r²SCAN+rVV10 predicts that matlockite-type bismuth chloride oxide (remark: without LO-TO splitting) has a highest optical phonon frequency at Γ of 487 cm^-1.

HSE06, on the structure from r²SCAN gives Zn$_2$PO$_4$ [P$\bar{1}$] an ion-clamped dielectric constant from the HSE06 hybrid functional of 2.86.

r²SCAN+rVV10 gives AlRuReZr [F$\bar{4}$3m] a spectral width of the hyperbolic region of 0.00 eV, a chroma √(a*² + b*²) of 9, a L* of 72, a redness (a*) of -3, a CIELAB b* of -9 and a lowest principal plasma energy of 5.28 eV.

r2SCAN meta-GGA predicts that Pd$_3$Na$_8$As [R$\bar{3}$m] (spin-unpolarized) has a volume of 23.6 A^3/atom.